DFT results

Calculations on the reaction Al-N + HCl → Al-Cl + H-N of one molecule with one Al-N bond in amorphous phase of Al3O3N (local environment of one typical 1.89 Å bond: 2 O and 2 N around the attacked Al, 4 Al around the leaving N, whose remaining bonds make 95°, 105° and 127° with that bond) with r2SCAN on r2SCAN+rVV10 geometries (remark: the same calculation in r2SCAN+rVV10 missed its lab check on reaction energies; a learned potential made the glass; other bonds change too; the search is unsure in glasses with a metal; the molecule falls apart with no barrier) yield a reaction energy (from the free gas and the empty glass, negative if favourable) of 2.21 eV.